Simulation summary

| Crystal | Space group | System | Theory | Remark | Result |
|---|---|---|---|---|---|
| rearranged form of bare β-Ga2O3(010), then modified (O replaced by 2 Cl: 0.7 per nm²) | - | recoil ejection of GaCl from the surface, kick along the outward normal to the group GaCl as a whole with ligands that it shared with its neighbours, which has 3 Ga-O and 1 Cl-Ga bonds to the surface and whose Ga lies 0.93 Å below the highest atom, 1.37 nm² cell at 0 K | r2SCAN molecular dynamics | not checked against measurements; may be off, as the trajectory didn't conserve energy well; a weaker kick sends it skimming sideways, and might free it in the end; the threshold for a recoil of one of its atoms alone could be quite different | Eth (Ga ejected as GaClO) 10.0 eV |
| m-zirconium oxide | - | chlorine–lanthanum complex (ClO–LaZr), in its lowest form at each charge | DD-r2SCAN | not checked against measurements | Ω_rel for q = +2 with EF at the valence-band maximum 19.4 Å³; relaxation volume ΔV_rel of the +2 charge state, Fermi energy at the conduction band edge 20.0 Å³; dΔE_f/dε for (001) in-plane biaxial strain (positive in tension), q = +2, εF = 0 at the VBM -303 meV/%; strain sensitivity of the charged-state formation energy at the VBM, q = +2, uniaxial tensile stress along [100], signed per unit tensile strain -98 meV/% |
| ferroelectric orthorhombic hafnium dioxide | - | carbon–yttrium complex (CO–YHf), charge 0, spin 1/2, on the O site with 4 Hf at a mean 2.18 Å, about C1 symmetry, nucleus: Y with 7 O at 2.16 to 3.00 Å and 1 C at 2.59 Å, part of the defect, 2.59 Å from the atom with the most spin | r2SCAN on HSE06 geometries | the electron may be partly the host's own | spin-up minus spin-down electron count in the atom's Voronoi cell 0.025 electrons |
| low-density a-InGaZnO4 model with ρ = 5.53 g·cm⁻³ | - | O atom (neighbours In at 2.15 Å (which has 5 O), In at 2.21 Å (5 O), In at 2.28 Å (5 O), In at 2.28 Å (5 O)), defect-free, quenched sample 8, 1 eV broadening, energy scale calibrated to ZnO's measured peak | LAK with a full core hole on r2SCAN geometries | not checked against measurements; a learned potential made the glass | O K-edge XANES peak height (absolute cross section, peak 1 of 3) 0.86 Mb; oxygen K-edge photoabsorption cross section at peak 2 of 3 0.75 Mb; O K-edge XAS peak height (absolute cross section, 3rd of 3 peaks) 0.48 Mb |
| amorphous Ta2O5 with 4.7 OH per nm² | - | Br atom (bonded to Ta of the surface; accepting an H bond from O) of reacted HBr (split into Br (on Ta) and H (on O)), coverage 0.79 per nm² | PBEsol ΔSCF on r2SCAN+rVV10 geometries | not checked against measurements; one small patch, and a learned potential made the glass; the surface is metastable, as it has a lower form; other products may be lower | ΔBE(Br 3d5/2) vs. Br bonded to H in HBr(g) -4.16 eV |
| GaP (F-43m) with Te on 6.25% of the P sites (1.5×10²¹ cm⁻³) | - | periodic array of neutral dopants, at the undoped r2SCAN lattice, no spin-orbit coupling | LAK on r2SCAN geometries | the same calculation in HSE06 missed its lab check; the sampled k-points may miss some valleys | electron optical effective mass (undoped host, same electron concentration, jellium background) 0.431 m₀; unscreened plasma frequency of the undoped host with the same number of electrons in a jellium background 2.22 eV |
| gallium mononitride | - | boron–scandium complex (BGa–ScGa), in its lowest form at each charge | DD-r2SCAN | not checked against measurements | minimum principal component of the elastic dipole tensor for q = 0 (positive = expansive) -11.2 eV; intermediate eigenvalue of the elastic dipole tensor in charge state 0 (positive for lattice expansion) -9.5 eV; P1 in the 0 charge state (elastic dipole principal values ordered P1 ≥ P2 ≥ P3, positive for dilatation of the crystal) -7.8 eV |
| elementary step CH3CH2OH(ad) → CH2CH2OH(ad) + H(ad) on acac-modified Rh(111) (ligand density 1.9 nm⁻²) | - | 1.57 nm² cell, acac: acetylacetonate | rev-vdW-DF2 | - | length of the breaking C-H bond in the transition state 1.58 angstrom; imaginary frequency of the transition state (magnitude, rigid slab) 763 cm-1; Bader charge on the adsorbate in the transition state (net) 0.07 e; change in forward activation energy on including zero-point energy -0.15 eV |
| splitting of surface-bound PtI into adsorbed platinum and iodine atoms on Pt(111) | - | - | optB88-vdW//rev-vdW-DF2 | this method puts whole depositions too far uphill | reaction energy E_rxn, non-interacting separate adsorbates 0.18 eV |
| α-quartz silicon(IV) oxide | - | phosphorus–vacancy complex (PSi–VSi), net spin 1 μB at charge -2 and 0 μB at charge -3, in a metastable form at charge -3 | HISS | one charge is never the lowest (negative U); an unsure charge correction; this method missed its lab check | (-2/-3) thermodynamic transition level above the valence band edge 5.99 eV; (-2/-3) thermodynamic transition level below the conduction band edge 2.98 eV |
| amorphous indium-zinc oxide (1:1 In:Zn) | - | O atom (neighbours Zn at 1.90 Å (which has 4 O), Zn at 1.97 Å (4 O), Zn at 2.01 Å (4 O), In at 2.07 Å (5 O); 2.3 Å from the defect) at an O vacancy (charge +2; the missing O was bonded to 2 In and 2 Zn; nearest metals In at 2.2 Å, Zn at 2.3 Å, Zn at 2.5 Å, In at 2.7 Å and Zn at 2.9 Å) | r2SCAN with half a core hole | such values missed their lab check; a learned potential made the glass; includes a lasting rearrangement of the glass | O K-edge absorption onset shift relative to the same atom without the defect 0.54 eV; shift in the center of gravity of the O K-edge absorption relative to the same atom without the defect -0.05 eV |
| Zn at the Ir(111)‖3C-SiC(111) coincidence interface, SiC being Si-terminated | - | one solute atom per 0.77 nm², matched at 4:3 surface cells, rotated by 30°, SiC strained by 1.9% and 1.9% | PBEsol | the same calculation in r2SCAN missed its lab check; an idealized interface, with no sites tried inside the SiC; the conductor would break within itself first; includes a transfer of charge that parted faces wouldn't have | change in Griffith work of interfacial separation per solute atom (Rice-Wang, negative if embrittling), solute on the SiC fracture surface -0.61 eV |
| tetragonal (P42/nmc) Hf0.5Zr0.5O2 with Eu on 6.25% of the cation sites and compensating vacancies on 1.56% of the O sites | - | stress-free, one quasi-random Hf15Zr15Eu2O63 cell | PBEsol | the same calculation in r2SCAN+rVV10 missed its lab check | energy relative to the polar orthorhombic Pca2_1 phase 17.0 meV per formula unit |
| Cu | Fm-3m | Si-Ti pair (Si on Cu's site and Ti on Cu's site), 108-site supercell | PBEsol on rescaled r2SCAN geometries | the same calculation in r2SCAN missed its lab check on indium's pairs in Cu and Ag | E_bind for the most energetically favourable geometry found (positive if bound) 0.059 eV |
| the first transition state in the aqueous cleavage of the Ti-O bond of Ti(OH)3-OTi(OH)3 (a cluster model of TiO2) by H3PO4 | - | 2 further explicit waters, etchant at 1 mol/L, a path on which the metal first binds the new group; at this point: Ti-O forms | ωB97M-V/SMD//B3LYP-D4 | - | WBI of the Ti–O bond to the leaving group 0.96; IAO-derived charge of the titanium center 1.52 e; charge of the departing O atom in the intrinsic atomic orbital basis -0.71 e; Wiberg bond index (WBI) for the incipient Ti–O bond 0.06 |
| the reaction SiHCl3* → SiHCl2* + Cl* on Si-terminated C54-TiSi2(111) precovered with 13.2 F per nm² | - | 1.36 nm² cell | r2SCAN+rVV10//rev-vdW-DF2 | the same calculation in rev-vdW-DF2 missed its lab check on clean surfaces' barriers; the surface itself rearranges; counts from the reactant's rearranged layer; the search may have missed a lower arrangement of the layer; may include a further rebuilding of the surface; the layer is metastable; further bonds break past the saddle | transition-state energy referenced to the vapour-phase reactant 2.41 eV; coverage-induced shift of the transition-state energy from its clean-surface value, both relative to the gas phase 2.06 eV |